Simulation summary

Q: What does HSE06 on r2SCAN+rVV10 geometries give for monoclinic P21/c Hf0.5Zr0.5O2 with 3.12% anion-site C doping and 3.12% of O sites vacant for charge compensation (unstressed, disorder represented by a single Hf16Zr16C2O60 quasirandom cell) (remark: not checked against measurements)?
A: The highest filled level relative to the polar Pca21 phase's (aligned at the anions) is -0.36 eV and the lowest empty level relative to the polar Pca21 phase's (aligned at the anions) is -0.03 eV.

Task: estimate the HSE06-D3(BJ)//r2SCAN+rVV10 result for the etch step (*Ge)2GeBr2 + H2O(g) → (*Ge)GeBr2(OH) + *GeH (H2O breaking the Ge-Ge back bond; once the site has reacted with 1 Br2) on Ge(111), with one Br on each top Ge atom (1.25 nm² cell) (remark: r2SCAN+rVV10 missed its lab check on barriers; a barrierless path may exist; a higher saddle may lie on the way; an adsorbed atom starts beneath the surface; includes the strain of a crowded layer; its electronic state is in doubt; other bonds change too; the saddle covers only a later part of the step).
Answer: activation barrier (from the start of the path) 0.80 eV and transition-state energy (relative to the separated reactants) -0.94 eV